DFT results

| compound | space group | system | method | substitution energy [eV] |
|---|---|---|---|---|
| ordered Mg2Si0.25Sn0.75 | #221 | Bi-for-Sn substitution, 1-in-6 replacement | PET-OMat-S+D3(BJ) (machine-learned potential) | 0.30 |